Simulation summary

formula; symmetry; case; theory; remark; result; experiment
cobalt nickel silicide (CoNiSi2); Pmc2_1; -; RPBE; -; average DOS within approximately ±0.2 eV of the Fermi level 0.342 states/eV per atom; -
gold (Au); -; -; PBEsol; -; "average DOS within approximately ±0.2 eV of the Fermi level 0.284 states/eV per atom; mean carrier speed at the Fermi energy 13.35 10⁵ m/s; GH 23.89 GPa; Hill Young's modulus EH 68.58 GPa; elastic constant C11 194.3 GPa; elastic constant C12 167.8 GPa"; shear modulus = 28.5 GPa (fcc), Young's modulus = 80 GPa (fcc, 293 K), C11 = 192.9 GPa (fcc, single crystal, 298 K), C12 = 157 GPa (fcc, single crystal, 298 K)
gallium indium nitride (Ga2InN3); P-3m1; in the Sc2InN3 lattice; LDA; doubtful; average DOS within approximately ±0.2 eV of the Fermi level 0.076 states/eV per atom; -
AlIn4AsSb4; P4mm; -; LDA; -; average DOS within approximately ±0.2 eV of the Fermi level 0.453 states/eV per atom; -
RePt9 intermetallic; P-6m2; -; WC; -; average DOS within approximately ±0.2 eV of the Fermi level 1.471 states/eV per atom; -
LiZrPt2 intermetallic; Fm-3m; -; PBE; -; "average DOS within approximately ±0.2 eV of the Fermi level 0.475 states/eV per atom; mean carrier speed at the Fermi energy 7.492 10⁵ m/s"; -
tin silicide (SnSi2); P6/mmm; -; MS2; -; "average DOS within approximately ±0.2 eV of the Fermi level 0.554 states/eV per atom; mean carrier speed at the Fermi energy 10.85 10⁵ m/s"; -
titanium chromium carbide (TiCrC2); R-3m; (11-20) biaxial strain, ε = +1.6%; LDA; -; "average DOS within approximately ±0.2 eV of the Fermi level 0.490 states/eV per atom; mean carrier speed at the Fermi energy 2.780 10⁵ m/s"; -